Simulation summary

crystal & case & method & nearest-neighbor Cu-Ru distance (shortest) [Å] & QTAIM (Bader) atomic charge of the Cu solute [e] & increase in normal expansion over the pure, solute-free grain boundary [Å] \\
\hline
hcp Ru (11$\bar{2}$1)[1$\bar{1}$00] symmetrical tilt grain boundary containing Cu & replacing Ru, 2.39 solute atoms per nm² & r²SCAN & 2.52 & 0.07 & -0.03 \\